First-principles data

HfTe5 (Cmcm), W_{Hf} defect, sublattice concentration 1/6 by HSE06 (remark: doubtful: the moment doesn't fit the electron count, so bands are partly filled on this k-mesh) -> computed energy separation between the highest filled and lowest empty states 0.000 eV, net spin magnetisation per cell 1.25 μ_B, maximum site-projected spin moment 0.870 μ_B
LaNiO6At (P312), La_{i}^{0} defect, 27-atom host supercell by PBEsol -> computed energy separation between the highest filled and lowest empty states 0.000 eV